DFT (LDA) predicts that CuHfZr₂ in P4/mmm has a D(E) averaged from about 0.2 eV below to about 0.2 eV above E_F of 0.768 states/eV per atom and an avg. Fermi velocity v_F of 3.039 10⁵ m/s.

DFT (LDA) gives BaPdZn₂ in R3̄m (+2.4% isotropic strain within the (0001) plane) a D(E) averaged from about 0.2 eV below to about 0.2 eV above E_F of 0.573 states/eV per atom, an avg. Fermi velocity v_F of 5.133 10⁵ m/s, a total energy per atom referenced to zero strain of 12.50 meV/atom and an average in-plane stress (tensile positive) of 3.677 GPa.

DFT-HSE06 predicts that Cu₂Nb in P6/mmm has a D(E) averaged from about 0.2 eV below to about 0.2 eV above E_F of 0.190 states/eV per atom, an avg. Fermi velocity v_F of 7.052 10⁵ m/s, a Voigt–Reuss–Hill shear modulus of 88.27 GPa, a Hill Young's modulus E_H of 225.8 GPa, a C11 of 303.8 GPa and a C12 of 104.7 GPa.

DFT-PBEsol gives CNTiV in P4mm a D(E) averaged from about 0.2 eV below to about 0.2 eV above E_F of 0.534 states/eV per atom, a Voigt–Reuss–Hill shear modulus of 202.9 GPa, a Hill Young's modulus E_H of 497.7 GPa, a C11 of 560.0 GPa, a C12 of 206.9 GPa and a C13 of 141.2 GPa.